DFT results

dissociation of adsorbed CH₂N(CH₂)CH₂ into adsorbed CH₂NCH₂ and CH₂ on Al/Cu-terminated η2-CuAl(001) (axis setting b < c < a)
functional: optB88-vdW//rev-vdW-DF2
remark: not checked against measurements
reaction energy (each species adsorbed separately): -0.67 eV

the aqueous cleavage of the Si-O bond of Si(CH2NH2)(OH)2-OSiH3 (a cluster model of a low-k film or a silane's monolayer) by water (helped by H3PO4), 3 further explicit waters, etchant at 1 mol/L, associative path
functional: ωB97M-V/C-PCM//B3LYP-D4
remark: this method missed its lab check; the change with temperature is unreliable
log10 of the Eyring rate per bond in s⁻¹ (160 °C, 1 mol/L of etchant): 5.6

hydroxylated monoclinic HfO2(-111), with 2.3 terminal OH and 2.3 bridging OH per nm², reaction O-H* + InMe3 → O-InMe2* + CH4 (first ligand exchange), 1.31 nm² cell
functional: ωB97M-V//r2SCAN+rVV10
remark: not checked against measurements
adsorption energy before reaction (negative if bound): -1.42 eV
reaction energy (from the separated reactants to the separated products): -1.77 eV
reaction energy (from the separated reactants to the separated products, at the best site found): -2.19 eV
reaction energy (from the separated reactants to the adsorbed products, before desorption): -2.08 eV
desorption energy of the gaseous product: 0.30 eV

AlH(CH₃)₂Cl* → Al(CH₃)₂Cl* + H* on the Al-terminated Al₃Ta(110) surface
functional: optB88-vdW//rev-vdW-DF2
remark: the same calculation in rev-vdW-DF2 missed its lab check
activation barrier from the adsorbed reactant: 0.57 eV

wurtzite aluminium nitride in P6₃mc, No. 186, pair made of zinc on the aluminum site and hydrogen in an interstitial position, total magnetic moment 0 μB for q = 0 and 1 μB for q = -1, metastable configuration at q = 0
functional: HISS
remark: one charge is never the lowest (negative U); from an extrapolated curve; such values missed their lab check
relaxation energy (charge -1, from the geometry of charge 0): 5.48 eV

amorphous SiO2 on β-Ga2O3(-201), O atom (bonded to 2 Si at 1.64 to 1.66 Å with an angle of 131°; 5.0 Å from the defect's centre; 1.5 Å into the amorphous SiO2 from the interface) at interstitial H (charge +1; 0.3 Å into the β-Ga2O3 from the interface) in a stack
functional: HSE06
remark: one small model of the interface; a lower structure may be missing
intrinsic-atomic-orbital (IAO) charge of O (ground state): -0.90 e

interstitial H near the interface of nitrided SiO2 on Si(110), depth 9.4 Å in Si (interface 1), bonded to 2 Si in charge state +1 and to 1 Si in charge state -1
functional: HSE06
remark: one site in one model; a metastable level; its depth differs with its charge; this method missed its lab check
transition level above valence band of Si (0/-1): 0.69 eV
transition level below conduction band of Si (0/-1): 0.44 eV
transition level above valence band of amorphous SiO2 (0/-1): 4.16 eV
transition level below conduction band of amorphous SiO2 (0/-1): 3.31 eV

GaP (gallium monophosphide) in F4̄3m, No. 216, Ga knock-on, 13.1 eV PKA bonded to 4 P, 144-atom supercell, 0 K, recoil along [-1 1 0.2], 43° from the direction to a bonded neighbor, impact parameter 0.5 Å relative to the Ga atom 3.8 Å ahead, single trajectory
functional: r2SCAN
remark: not checked against measurements
energy stored in the relaxed damage: 6.43 eV

Al on Ga's site with added F near the interface of amorphous HfO2 on amorphous InGaZnO4, 2.9 Å into the amorphous InGaZnO4 from interface 1
functional: HSE06
remark: one site in one model; its depth differs with its charge; not checked against measurements
binding energy (positive if bound) relative to a free F atom (Fermi level at the CBM of amorphous InGaZnO4): 3.67 eV

a-In-Zn-O (cation ratio In:Zn = 2:1), In atom (bonded to 5 O at 2.06 to 2.30 Å), pristine, quenched model 7
functional: r2SCAN
remark: such values missed their lab check, which had only other elements; a learned potential made the glass
quadrupole coupling C_Q of ¹¹⁵In: 214 MHz
field-gradient asymmetry η: 0.61

Si2N2O in Cmc21, Al on Si's site next to P on Si's site, charge -1, spin 1/2, about C1 symmetry, nucleus: Si with 1 O at 1.62 Å and 3 N at 1.70 to 1.72 Å, 3.03 Å from the atom with the most spin
functional: DD-PBE0 on HSE06 geometries
remark: this charge is never the stable one
net spin on the atom (in its Voronoi cell): 0.011 electrons

ZnInGaO₄ (IGZO) in R3m, No. 160, iron on the indium site, ordered cell, q = +1, 4 unpaired spins, no phonon-electron scattering, isotropic average
functional: PBEsol (partly with r2SCAN force constants) + T-matrix and Boltzmann transport
remark: the same calculation in r2SCAN missed its lab check on dopants that give free carriers; the defect's scattering is probably a little low; leaves out scattering by the defect's spin or reorientation; the change in the bonds probably reaches beyond the atoms calculated; the real, disordered material conducts heat much less well
lattice thermal conductivity at 300 K (1e17 defects/cm³): 22.7 W/(m K)
lattice thermal conductivity at 300 K (1e18 defects/cm³): 22.6 W/(m K)
lattice thermal conductivity at 300 K (1e19 defects/cm³): 21.8 W/(m K)
lattice thermal conductivity at 300 K (1e20 defects/cm³): 17.2 W/(m K)
lattice thermal conductivity at 300 K (1e21 defects/cm³): 8.96 W/(m K)

InF₃(011̄2), ligand transfer F* + SiCl4 → Cl* + SiFCl3, which hands Cl to a top In atom (originally bonded to 6 F; already with 1 Cl in place of as many F), 1.17 nm² surface cell
functional: rev-vdW-DF2//r2SCAN+rVV10
remark: r2SCAN+rVV10 missed its lab check on barriers; a lower path may exist
activation barrier (from the adsorbed state): 0.66 eV
transition-state energy (relative to the separated reactants): 0.31 eV

NiCl₂_ads + H_ads → NiCl_ads + HCl_ads on mixed Al/Ni-terminated NiAl(110) pre-covered with 12.8 H per nm², surface cell area 0.94 nm²
functional: rev-vdW-DF2
remark: the layer rearranges into a higher form than its reference, and a lower one may exist
Ni-Cl distance in the transition state (breaking bond): 3.30 Å
Cl-H distance in the transition state (forming bond): 1.33 Å
magnitude of the transition state's imaginary frequency (rigid slab): 30 cm-1
net Bader charge on the adsorbate in the transition state: -0.83 e
zero-point correction to the forward barrier: -0.04 eV

[Ti(C₂O₄)(H₂O)₄]⁺ cation in water, octahedral, doublet, ligand bound by 2 carboxyl O; ligand, in any protonation state: oxalate
functional: ωB97M-V/SMD//B3LYP-D4 with 12 explicit outer waters
total intrinsic atomic orbital charge on the outer waters: 0.48 e

S substituted for Si at the (211) twin boundary of C11b-type MoSi₂, Si substitutional site, 3.4 Å off the boundary plane, 1 solute/0.85 nm²
functional: r2SCAN
remark: not checked against measurements
segregation energy from a substitutional site in bulk MoSi2 (negative if bound): -0.03 eV

a-SiO₂ with F at an areal density of 4.1 × 10¹⁴ cm⁻², etch step (*O)2SiF2 + ClF3(g) → (*O)SiF3 + *OClF2 (ClF3 breaking the Si-O back bond; once the site has reacted with 1 HF), site: Si, initial bonds: F 1.56 Å, F 1.57 Å, O 1.60 Å, O 1.60 Å, bond broken: 1.60 Å, cell area: 1.45 nm²
functional: RPBE//r2SCAN+rVV10
remark: r2SCAN+rVV10 missed its lab check on barriers; a lower path may exist; one patch of a glass that a learned potential made; one site of one small amorphous model; the surface is metastable, as it has a lower form
activation barrier (from the adsorbed state): 0.89 eV
transition-state energy (relative to the separated reactants): 1.20 eV
reverse barrier: 0.88 eV
overall barrier (largest rise from any state to a later one): 1.20 eV

neutral complex [B(C₂H₃O₂)₂(OH)(H₂O)] in water, tetrahedral, singlet, ligand bound by 2 carboxyl O; ligand, in any protonation state: acetate
functional: B3LYP-D4/C-PCM with no outer waters
O-H bond length of the most positive H: 0.975 Å
zero-point energy: 387.8 kJ/mol
coordination number of B: 4

surface step Mo((CH₃)₃CN)2(NH₃)* → Mo((CH₃)₃CN)2(NH₂)* + H*, β-Mo₂N(001), Mo/N termination
functional: harmonic transition-state theory on optB88-vdW//rev-vdW-DF2
remark: the same calculation in rev-vdW-DF2 missed its lab check on barriers; the program warned about an electronic state
log10 of the forward rate constant in s⁻¹ (200 °C): 3.0
log10 of the forward rate constant in s⁻¹ (300 °C): 4.5
log10 of the forward rate constant in s⁻¹ (400 °C): 5.6
log10 of the backward rate constant in s⁻¹ (300 °C, per site at unit coverages): -2.0

second transition state for Si–O bond cleavage in SiF₃-OSiH₃ (SiO₂ cluster model) by HF in aqueous solution, 2 further explicit waters, etchant at 1 mol/L, associative path; at this point: Si-O forms and H transfer
functional: B3LYP-D4/C-PCM
Si-O distance (bond to the leaving group): 1.746 Å
magnitude of the imaginary frequency: 76 cm-1
Si-O distance (forming bond): 2.503 Å
angle between the forming bond and the bond to the leaving group: 81 degrees

single Cs atom on freestanding pristine monolayer PtS₂ in the 1T phase
functional: r2SCAN+rVV10
remark: this method missed its lab check
binding energy (at its deepest site, against the free atom, positive if bound): 2.44 eV
energy relative to the free atom (at the transition state for passing through): 6.04 eV
energy relative to bulk Cs (at its deepest site): -1.66 eV
energy relative to bulk Cs (at the transition state for passing through): 6.82 eV

gas-phase dissociative ionization e⁻ + MgCl(NEtMe) → Mg(NEtMe) + Cl⁺ + 2 e⁻
functional: PBE0-D3(BJ)//ωB97X-D3(BJ)
remark: not checked against measurements
thermochemical threshold energy at 0 K: 17.72 eV

a-In-Zn-O (cation ratio In:Zn = 1:3), O atom (bonded to 2 In and 1 Zn; 3.99 Å from the defect) at interstitial H (charge -1; as H on metal; nearest metals Zn at 1.6 Å, Zn at 2.4 Å, Zn at 2.4 Å, Zn at 2.7 Å and Zn at 3.2 Å)
functional: LAK on r2SCAN geometries
remark: such values missed their lab check; a learned potential made the glass; usually not the lowest form at this charge; includes a lasting rearrangement of the glass
quadrupole coupling C_Q of ¹⁷O: 4.43 MHz

reaction Ti(HN(CH3)2)(N(CH3)2)2CpN* → Ti(N(CH3)2)2CpN* + HN(CH3)2* on N/Ti-terminated TiN(100)
functional: harmonic transition-state theory on RPBE//rev-vdW-DF2
remark: only an estimate, as no saddle converged
log10 of the forward rate constant in s⁻¹ (200 °C): 10.3
log10 of the forward rate constant in s⁻¹ (300 °C): 10.7
log10 of the forward rate constant in s⁻¹ (400 °C): 11.0
log10 of the backward rate constant in s⁻¹ (300 °C, per site at unit coverages): 8.8